[PBEsol + Boltzmann transport with a constant mean free path] Lu7Te (Cmcm), r2SCAN structure, axes a < b < c (remark: not checked against measurements; a lower, magnetic state may exist): Δρ⊥/ρ0 (orbital, averaged over three axes, Bλ = 100 T·nm) = 2.1 %, Δρ⊥/ρ0 (orbital, averaged over three axes, Bλ = 1000 T·nm) = 57 %, three-axis-averaged longitudinal orbital magnetoresistance at Bλ = 100 T·nm = 0.76 %, three-axis-averaged longitudinal orbital magnetoresistance at Bλ = 1000 T·nm = 11 %
[r²SCAN] amorphous In-Ga-O with In:Ga = 3:1, O atom (bonded to 4 In; 3.16 Å from the defect) at interstitial H (charge -1; as H on metal; nearest metals In at 1.8 Å, In at 1.9 Å, Ga at 2.8 Å, Ga at 3.2 Å and In at 3.5 Å) (remark: such values missed their lab check; a learned potential made the glass; usually not the lowest form at this charge): ¹⁷O NMR quadrupolar coupling parameter C_Q = 3.10 MHz, asymmetry parameter η of the electric field gradient tensor = 0.77
[HSE] a regular Si-O bond near the interface of HfO2/SiO2 on Si(001), 1.7 Å into the amorphous SiO2 from interface 1, the upper (001) face of Si against SiO2, total charge 0, reaction: among the atoms of Si-O + H2, a step that breaks Hf-H and H-H and forms O-H and Si-H (remark: one path at one site in one model; a more direct path may be much lower; not checked against measurements): Ea (forward) = 2.93 eV, backward barrier = 0.98 eV
[LAK] Sn2Au7Cs4 (R-3m), r2SCAN structure: product of bulk resistivity and electron mean free path for current along a, with constant mean free path = 65.2 ×10⁻¹⁶ Ω m², ρ₀λ product along c (constant mean free path approximation) = 34.2 ×10⁻¹⁶ Ω m², ρ×λ figure of merit (constant mean free path, from the isotropic average of the conductivity tensor) = 50.0 ×10⁻¹⁶ Ω m²
[PBE0-D3(BJ)//ωB97X-D3(BJ)] gas-phase dissociative ionization e⁻ + AlMe3(py) → AlMe2(py) + CH3⁺ + 2 e⁻, py: pyridine (remark: not checked against measurements): reaction threshold energy from thermochemistry at 0 K = 12.96 eV
[r2SCAN-D4//ωB97X-D3(BJ)] dissociative electron attachment to gas-phase CHFBr yielding F⁻ and CHBr (remark: not checked against measurements; a ground state's spin is unsure): reaction threshold energy from thermochemistry at 0 K = 1.68 eV
[PBE0-D3(BJ)/SMD//B3LYP-D4 with 12 explicit outer waters] ligand substitution [Mn(H2O)6]²⁺ + C2H7NO ⇄ [Mn(C2H7NO)(H2O)4]²⁺ + 2 H2O in aqueous medium, ligand, in any protonation state: ethanolamine (remark: the same calculation in ωB97M-V/SMD missed its lab check; the method's mean absolute error on like measurements is 2.2 log units; a structure keeps a stray imaginary mode): log10 of the association constant at 25 °C = 3.7
[r2SCAN+rVV10] Si(100)-(2×1), with one H on each dimer atom, C atom (in C5H9O2; bonded to H, O and 2 C) of reacted acetylacetone (enol) (turned into C5H9O2 (with H from the slab, on Si)), coverage 0.85 per nm² (remark: other products may be lower): bonded C–H distance = 1.10 Å, bonded C–O distance = 1.46 Å, min. C-C bond distance = 1.50 Å, max. C-C bond distance = 1.52 Å, height z (z = 0 at the top heavy atom of the adsorbate-free surface) = 1.8 Å
[r²SCAN] amorphous mixed oxide of indium, gallium and zinc in the atomic proportions 2:1:2, O atom (bonded to 2 In, 1 Ga and 1 Zn; to 2 In and 2 Zn without the defect; 3.59 Å from the defect) at interstitial H (charge +1; as a hydroxyl; nearest metals Ga at 2.3 Å, Zn at 2.4 Å, Ga at 2.5 Å, Ga at 2.9 Å and In at 3.3 Å) (remark: such values missed their lab check; a learned potential made the glass; includes a lasting rearrangement of the glass): ¹⁷O NMR quadrupolar coupling parameter C_Q = 3.58 MHz, asymmetry parameter η of the electric field gradient tensor = 0.15
[r2SCAN+rVV10 on rescaled rev-vdW-DF2 geometries] hydrogen outdiffusion at silicon-terminated tetragonal MoSi2(112), 1.2 H atoms/nm², from its most stable site up to 2.15 Å deep to that on the surface (remark: not checked against measurements): overall activation barrier Ea (not ZPE-corrected) = 0.53 eV
[r²SCAN] amorphous mixed oxide of indium, gallium and zinc in the atomic proportions 5:1:3, In atom (with a share of the trapped electrons; neighbours O at 2.07, 2.22, 2.23, 2.36 and 2.42 Å; nearest metal In at 3.01 Å; 2.06 Å from the defect) at an O vacancy (charge 0; the missing O was bonded to 4 In; nearest metals In at 1.7 Å, In at 1.9 Å, In at 2.1 Å, In at 2.6 Å and Zn at 3.2 Å) (remark: such values missed their lab check, which had only other elements; a learned potential made the glass; it may ionize in a larger cell): C_Q(¹¹⁵In) = -265 MHz, asymmetry parameter η of the electric field gradient tensor = 0.88
[ωB97M-V//ωB97X-D3(BJ)] the gas-phase dissociative electron attachment e⁻ + Zn(NCO)2 → Zn(NCO) + NCO⁻ (remark: not checked against measurements): reaction threshold energy from thermochemistry at 0 K = 0.91 eV
[vdW-DF2] CF3 adsorbed on the clean NiAl(110) surface, coverage 1.08 per nm², intact (remark: at best metastable, as a reacted form is lower in r2SCAN+rVV10): shortest C-Al bond length between adsorbate and surface = 2.09 Å
[HSE] α-quartz SiO2 (P3_221), nitrogen-aluminum pair (N_O–Al_Si), charge 0, spin 1, about C1 symmetry, nucleus: O with 2 Si at 1.59 to 1.62 Å, 2.61 Å from the atom with the most spin: ¹⁷O A-tensor eigenvalue of smallest magnitude = -5.64 MHz, principal component of A(¹⁷O) with the second-largest magnitude = -6.71 MHz, principal component of A(¹⁷O) with the largest absolute value = -14.5 MHz, core contribution to the ¹⁷O Fermi contact term = 2.34 MHz
[PBE0-D3(BJ)//ωB97X-D3(BJ)] gas-phase dissociative ionization e⁻ + P(OMe)2 → P(OMe) + OCH3⁺ (rearranged) + 2 e⁻ (remark: not checked against measurements): reaction threshold energy from thermochemistry at 0 K = 10.80 eV
[HSE06 + Boltzmann transport with a constant mean free path] InCuY (P-62m), r2SCAN structure (remark: the same calculation in r2SCAN missed its lab check; so anisotropic that a polycrystal's value can lie far from the mean): ordinary RH at 295 K (H ∥ a, low-field limit, negative if electron-like) = 2.07 ×10⁻¹⁰ m³/C, initial slope dρ_H/dB of the ordinary Hall resistivity at 295 K for B ∥ c (negative if electron-like) = 15.2 ×10⁻¹⁰ m³/C, direction-averaged ordinary low-field Hall coefficient RH at 295 K (negative for electrons) = 6.44 ×10⁻¹⁰ m³/C
[DFT-LDA] Hf-doped wurtzite Al0.75Sc0.25N with Hf on 6.25% of cation sites and charge-compensating vacancies on 2.08% of cation sites, (0001) film at +1% biaxial strain, one quasi-random Al32Sc12Hf3N48 cell, single domain (remark: not checked against measurements): piezoelectric coefficient e33 = 3.43 C/m2, piezoelectric coefficient e31 = -0.76 C/m2, piezoelectric coefficient e15 = -0.17 C/m2, effective thin-film piezoelectric coefficient e31,f = -3.45 C/m2
[r2SCAN+rVV10] amorphous Al2O3 with 7.2 F per nm², O atom (bonded to C, and to Al of the surface) of intact adsorbed HCOOH, coverage 0.90 per nm² (remark: one small patch, and a learned potential made the glass; the surface is metastable, as it has a lower form): bonded O–C distance = 1.23 Å, O–Al bond length to the surface = 1.89 Å, height z (z = 0 at the top heavy atom of the adsorbate-free surface) = 0.1 Å
[a collision-limit estimate on r2SCAN-D4//PBE0-D3(BJ)] gas-phase reaction GaCl2(Me-amd) → GaCl(Me-amd) + Cl, Me-amd: N,N'-dimethylacetamidinato (remark: not checked against measurements): log10 of the upper limit to the high-pressure-limit rate constant (s⁻¹) at 200 °C = -30.8, log10 of the upper limit to the high-pressure-limit rate constant (s⁻¹) at 300 °C = -22.4, log10 of the upper limit to the high-pressure-limit rate constant (s⁻¹) at 400 °C = -16.6
[ωB97M-V/C-PCM//B3LYP-D4] Ga-O cleavage by HCl(aq) in a model of Ga silicate (cluster: [Ga(OH)3-OSi(OH)3]⁻), 3 further explicit waters, etchant at 1 mol/L, its parts already together, a path on which the metal first binds the new group (remark: this method missed its lab check; the vibrations don't confirm a saddle; includes the metal's uptake of water; the metal may hold too few waters; forms with a further bridge, which can be much lower, were left out): first transition-state free energy referenced to the reactants at infinite separation (gallium–chlorine bond formation, 25 °C) = -33.6 kJ mol⁻¹
[transition-state theory on optB88-vdW//r2SCAN+rVV10] NH2/OH/NH-terminated amorphous Si2N2O (1.7, 3.4 and 3.4 groups/nm², respectively), reaction O-H* + GeCl4 → O-GeCl3* + HCl, 1.18 nm² cell, gas at 10 Pa (remark: r2SCAN+rVV10 missed its lab check on sticking probabilities; includes a surface proton's move; its edge-sharing tetrahedra may be unusually reactive; one patch of a glass that a learned potential made; the adsorbed by-product has given its proton to another atom; the slab has a lower form; with estimated vibrations): log10(r_net / s⁻¹) per site at 150 °C, competing reactions neglected = -0.3, log10(r_net / s⁻¹) per site at 250 °C, competing reactions neglected = -0.5, log10(r_net / s⁻¹) per site at 350 °C, competing reactions neglected = -0.5, log10(r_net / s⁻¹) per site at 450 °C, competing reactions neglected = -0.6
[transition-state theory on HSE06-D3(BJ)//r2SCAN+rVV10] amorphous MoO3 with 4.1 OH per nm² (a model of molybdenum's native oxide), reaction O-H* + MoCl5 → O-MoCl4* + HCl at a full inhibitor layer of ethanol (bound by EtOH + OH* → C2H5O* + H2O; 3.4 per nm²), 1.46 nm² cell, gas at 10 Pa (remark: not checked against measurements; from a constrained structure, not a true saddle; one patch of a glass that a learned potential made; the products lie above the transition state; with estimated vibrations): log10 of the rate constant from the adsorbed state in s⁻¹ at 400 °C = 6.3
[rev-vdW-DF2//r2SCAN+rVV10] bare W(110), reaction MoOCl4 → MoOCl3* + Cl* at a full inhibitor layer of butanal (bound by butanal → C4H7O* + ½ H2; 4.0 per nm²), less one molecule per cell,, 1.48 nm² cell (remark: not checked against measurements; the inhibitors move aside, over an unknown barrier): reaction energy to the adsorbed products, relative to the separated reactants = -3.38 eV
[r2SCAN+rVV10] short-circuited TiN(111)/wz-Al0.67Sc0.33N(0001)/TiN(111) heterostructure with each electrode terminated by its Ti plane, 8 cation planes thick, ordered alloy with zigzag chains of the rarer cation, at +2% biaxial strain, rock-salt TiN strained to fit the film, abrupt single-domain model, planes counted from the interface that the polarization points away from (remark: not checked against measurements): layer-resolved density of states at EF for cation layer 1 = 0.057 per eV per cation, layer-resolved density of states at EF for cation layer 2 = 0.0088 per eV per cation, layer-resolved density of states at EF for cation layer 3 = 0.00083 per eV per cation, layer-resolved density of states at EF for cation layer 4 = 0.00014 per eV per cation, layer-resolved density of states at EF for cation layer 5 = 0.00030 per eV per cation, layer-resolved density of states at EF for cation layer 6 = 0.0012 per eV per cation
[r2SCAN + transition-state theory] interstitial hydrogen in amorphous InGaZnO4 (remark: a learned potential made the glass; the activation energy is too high, to judge by measurements): sample-to-sample standard deviation of the diffusion activation energy, charge +1, 100–400 °C = 0.11 eV
[ωB97M-V//ωB97X-D3(BJ)] gas-phase electron-impact dissociative ionization AlH2I + e⁻ → I⁺ + AlH2 + 2e⁻ (remark: not checked against measurements): reaction threshold energy from thermochemistry at 0 K = 13.93 eV
[PW6B95-D3(BJ)//ωB97X-D3(BJ)] product complex for the gas-phase abstraction reaction RhCl3 + H → RhCl2 + HCl, doublet (remark: not checked against measurements; a ground state's spin is unsure): ΔH_298 with respect to the isolated reactants = -249.1 kJ mol⁻¹
[DD-PBE0] N_O defect in a-In-Ga-Zn-O with a cation ratio of In:Ga:Zn = 2:1:3, at an O site originally bonded to Zn at 1.98 Å, Zn at 2.02 Å, In at 2.07 Å, In at 2.23 Å (remark: a learned potential made the glass; not checked against measurements, and a related check on crystals missed; one site in one model): O-vacancy filling reaction energy vs. ½N2 (q_empty = 0, q_filled = -1, EF at CBM, favorable below zero) = 0.38 eV, O-vacancy filling reaction energy vs. ½N2 (q_empty = +2, q_filled = -1, EF at CBM, favorable below zero) = -1.53 eV
[PBE0-D3(BJ)//ωB97X-D3(BJ)] gas-phase electron-impact dissociative ionization GaBrI + e⁻ → I⁺ + GaBr + 2e⁻ (remark: not checked against measurements): reaction threshold energy from thermochemistry at 0 K = 11.45 eV
[r2SCAN on r2SCAN+rVV10 geometries] organosilicate glass (SiCOH) with CH3/Si = 1 (Si22C22O33H66 model), reaction Si-O + NH3 → Si-NH2 + H-O of one molecule with one Si-O bond, at one 1.65 Å bond picked for a low transition state and for a low product, with the attacked Si bonded to 3 O and 1 C, and the leaving O to 2 Si at an angle of 128° to the bond (remark: the same calculation in r2SCAN+rVV10 missed its lab check on reaction energies; the glass is a bond-switching model): reaction energy relative to the gas-phase molecule and the pristine glass (negative = exothermic) = 0.06 eV
[r2SCAN-D4/SMD//B3LYP-D4 with 12 explicit outer waters] the aqueous half-reaction [MoOF2(OH)2]⁻ + H2O + e⁻ ⇌ [MoF2(OH)4]²⁻ (remark: the method's mean absolute error on like measurements is 0.30 V): E°_red (vs. SHE) = -0.91 V
[PBEsol (partly with r2SCAN force constants) + T-matrix and Boltzmann transport] BN (F-43m), Mg on B's site, charge +1, 2 unpaired electrons, no free-carrier scattering, 1e20 defects/cm³ (remark: the same calculation in r2SCAN missed its lab check on dopants that give free carriers; leaves out scattering by the defect's spin or reorientation; rough, as its spin state depends on the k-points): κ_lat at 300 K with the defects modeled as pure mass disorder = 614 W m-1 K-1